DFT results

HSE06 hybrid DFT predicts that Cs2Cu2SnTe4 (C222, #21) has a computed smallest direct band-gap energy Eg,dir of 0.83 eV.

r2SCAN+rVV10 gives CsBr2F (P4/nmm, #129) a crystal density of 4.02 g/cc, a decomposition energy ΔEd (compound minus competing phases) of -6 meV atom⁻¹ and an E_coh per atom of 2.67 eV per atom.

HSE06 hybrid DFT gives KCuZnHfSe4 (Ama2, #40) a computed smallest direct band-gap energy Eg,dir of 2.82 eV.

linear response in PBEsol predicts that RhHg2 (Fm-3m) has an electron-phonon coupling constant λ of 0.23.

r2SCAN meta-GGA gives PdSeS (Cc, #9) (remark: without LO-TO splitting) a highest Γ-point phonon frequency of 330 cm-1.

r2SCAN+rVV10 gives SrCu2GeSe4 (Ama2, #40) an atomic volume of 23.4 A^3/atom.

r2SCAN meta-GGA gives KTi3Bi3Te (R-3m, #166) a crystal density of 7.24 g/cc, a decomposition energy ΔEd (compound minus competing phases) of 11 meV atom⁻¹, an E_coh per atom of 3.50 eV per atom and a N(EF) of 0.39 per eV per atom.

r2SCAN meta-GGA gives ZrCu2P2 (P-3m1, #164) a ħω_p (r²SCAN) of 2.72 eV, an electrical resistivity due to phonon scattering at 77 K, calculated with Ziman's formula and the r2SCAN functional of 2.82 uOhm cm, a r2SCAN relative temperature coefficient of the electron-phonon resistivity, d(ln ρ)/dT, at 300 K of 0.39 % per K, a Drude relaxation time at 300 K (r2SCAN) of 29.1 fs, a r2SCAN electrical resistivity anisotropy ratio (max/min) of 1.68 and a r2SCAN electron-phonon resistivity at 300 K in the lowest-resistivity direction of 16.61 uOhm cm.

DFT (PBEsol) gives Rh2AlGe2 (P-3m1, #164) an atomic volume of 15.4 A^3/atom.

PET-MAD, harmonic, on a structure that the potential relaxed and DFT didn't gives Zr3Al2C4 (R-3m) a frequency of the softest zone-centre optic mode with a machine-learning interatomic potential (negative when imaginary) of 126 cm-1, a highest zone-centre mode wavenumber from an ML force field neglecting LO/TO splitting of 669 cm-1, a lowest cell-doubling zone-boundary phonon frequency (MLIP, imaginary modes shown as negative) of 58 cm-1, a frequency of the most unstable phonon mode with a machine-learned interatomic potential (negative, or 0 if all modes are stable) of 0 cm-1, a maximum phonon frequency (machine-learning potential) of 692 cm-1 and an average vibrational frequency calculated with a machine-learned force field of 383 cm-1.

DFT (PBEsol) predicts that Na2PdZnH6 (Fm-3m, #225) has a formation energy of -0.19 eV per atom.

HSE06 hybrid DFT predicts that Cs2AgScCl6 (Fm-3m, #225) has a computed smallest direct band-gap energy Eg,dir of 4.91 eV.

DFT (PBEsol) gives PaCoRuSi2 (I-4m2, #119) an electron-phonon resistivity at 300 K of 37.4 uOhm cm.

r2SCAN with independent particles and HSE06's gap, at long wavelengths predicts that HgSnF6 (R-3, #148) has a zero-frequency birefringence at the independent-particle level of 0.012 and a long-wavelength refractive index (IPA) of 1.54.

r2SCAN meta-GGA gives KPb(CO3)F (P-6m2, #187) a magnetization M of 0.00 μB/atom.

r2SCAN meta-GGA gives Li6CaMg2O6 (R-3) a crystal density of 2.75 g/cc, a decomposition energy ΔEd (compound minus competing phases) of 57 meV atom⁻¹ and an E_coh per atom of 4.49 eV per atom.

r2SCAN, for the best-conducting or the mean polarisation predicts that Zr6PtSb2 (P-62m, #189) has a lowest plasmon energy (best-conducting or mean polarization) of 17.14 eV.

r2SCAN meta-GGA gives TeI4F2 (I4/mmm, #139) a photon-energy span of the optically clear window above the lowest-lying plasmon mode of 0.90 eV, a bandwidth of hyperbolic dispersion of 1.88 eV, a CIELAB chroma of 4, a CIE L* of 83, a color coordinate a* of -3 and a yellowness (b*) of 2.

phonons alone in r2SCAN, at 300 K gives indium monobismuthide (P4/nmm, #129) a r2SCAN electron mean free path at 300 K of 9.1 nm.

r2SCAN meta-GGA gives Ba2SrBr4Cl2 (Pm, #6) a crystal density of 4.45 g/cc, a decomposition energy ΔEd (compound minus competing phases) of 15 meV atom⁻¹ and an E_coh per atom of 4.18 eV per atom.

r2SCAN meta-GGA predicts that Pt3CuGa8 (Pm-3m) has a formation energy of -0.49 eV per atom.

r2SCAN meta-GGA predicts that BaGa2O3S (Imm2, #44) has an atomic volume of 17.5 A^3/atom.

r2SCAN meta-GGA predicts that orthorhombic BaNi2P4 has a formation energy of -0.76 eV per atom.

DFT (PBEsol) predicts that CuAu2 (I4/mmm) has an electron-phonon resistivity at 300 K of 3.1 uOhm cm.